Calculated properties

the GeF⁻ channel of dissociative electron attachment to gaseous GeF(hmds), with loss of neutral hmds (hmds: bis(trimethylsilyl)amido) was studied in r²SCAN-D4//ωB97X-D3(BJ) (remark: not checked against measurements), where its thermochemical threshold energy at 0 K equals 2.76 eV. Within ωB97M-V//ωB97X-D3(BJ), the gas-phase ion-pair formation e⁻ + Co(vtms)(CO)(NO) → Co(vtms)(CO)⁺ + NO⁻ + e⁻ (vtms: vinyltrimethylsilane) (remark: not checked against measurements; spin-contaminated) is found to have a thermochemical threshold energy at 0 K of 7.46 eV. the gas-phase ion-pair formation e⁻ + SiH(NMe2) → SiH⁻ + NMe2⁺ (rearranged) + e⁻ was studied in r²SCAN-D4//ωB97X-D3(BJ) (remark: not checked against measurements), where its thermochemical threshold energy at 0 K equals 8.39 eV. the gas-phase dissociative ionization e⁻ + GaMe2(iBu) → GaMe2 + iBu⁺ (rearranged) + 2 e⁻ was studied in CCSD(T)//ωB97X-D3(BJ) (remark: not checked against measurements), where its thermochemical threshold energy at 0 K equals 9.77 eV. Within PBE0-D3(BJ)//ωB97X-D3(BJ), electron-impact ion-pair formation from gas-phase Mn(SiH₃)(CO)₅ yielding Mn(CO)₅⁺ and SiH₃⁻ (remark: not checked against measurements; the double hybrid and the other functionals disagree) is found to have a thermochemical threshold energy at 0 K of 8.79 eV. the gas-phase ion-pair formation e⁻ + SbMe2(OiPr) → SbMe2⁻ + OiPr⁺ (rearranged) + e⁻ was studied in B2GP-PLYP-D3(BJ)//ωB97X-D3(BJ) (remark: not checked against measurements), where its thermochemical threshold energy at 0 K equals 7.88 eV. the gas-phase dissociative electron attachment e⁻ + S(OH)(OtBu) → S(OH) + OtBu⁻ was studied in ωB97M-V//ωB97X-D3(BJ) (remark: not checked against measurements), where its thermochemical threshold energy at 0 K equals 1.05 eV. the gas-phase dissociative ionization e⁻ + GaCl2(NC4H8) → GaCl(NC4H8)⁺ + Cl + 2 e⁻ (ligand: pyrrolidino) was studied in CCSD(T)//ωB97X-D3(BJ) (remark: not checked against measurements), where its thermochemical threshold energy at 0 K equals 11.43 eV. the gas-phase dissociative electron attachment e⁻ + Hf(OMe)4(SMe2) → Hf(OMe)4⁻ + Me2S was studied in B2GP-PLYP-D3(BJ)//ωB97X-D3(BJ) (remark: not checked against measurements), where its thermochemical threshold energy at 0 K equals 1.31 eV. Within CCSD(T)//ωB97X-D3(BJ), the gas-phase dissociative ionization e⁻ + RuCpEt → RuCp + C2H5⁺ + 2 e⁻ (remark: not checked against measurements; some of this molecule's thresholds have a large triples correction) is found to have a thermochemical threshold energy at 0 K of 11.39 eV. Within B2GP-PLYP-D3(BJ)//ωB97X-D3(BJ), the gas-phase dissociative ionization e⁻ + TeCl(OtBu) → Te(OtBu)⁺ + Cl + 2 e⁻ (remark: not checked against measurements) is found to have a thermochemical threshold energy at 0 K of 10.52 eV. Within CCSD(T)//ωB97X-D3(BJ), the gas-phase dissociative ionization e⁻ + VH(NHMe)3 → V(NHMe)3⁺ + H + 2 e⁻ (remark: not checked against measurements; some of this molecule's thresholds have a large triples correction) is found to have a thermochemical threshold energy at 0 K of 8.61 eV. Within CCSD(T)//ωB97X-D3(BJ), the gas-phase ion-pair formation e⁻ + YCl2(OSiMe3) → YCl2⁺ + OSiMe3⁻ + e⁻ (remark: not checked against measurements) is found to have a thermochemical threshold energy at 0 K of 9.55 eV. the gas-phase dissociative electron attachment e⁻ + Zr(SiH3)(NMe2)3 → Zr(SiH3)(NMe2)2⁻ + NMe2 was studied in r²SCAN-D4//ωB97X-D3(BJ) (remark: not checked against measurements), where its thermochemical threshold energy at 0 K equals 3.15 eV. Within B2GP-PLYP-D3(BJ)//ωB97X-D3(BJ), the gas-phase dissociative ionization e⁻ + SbH(NEtMe)2 → Sb(NEtMe)2 + H⁺ + 2 e⁻ (remark: not checked against measurements) is found to have a thermochemical threshold energy at 0 K of 16.21 eV. Within B2GP-PLYP-D3(BJ)//ωB97X-D3(BJ), the gas-phase dissociative ionization e⁻ + Co(CO)2(NO)(SMe2) → Co(CO)2(SMe2) + NO⁺ + 2 e⁻ (remark: not checked against measurements; spin-contaminated) is found to have a thermochemical threshold energy at 0 K of 11.29 eV.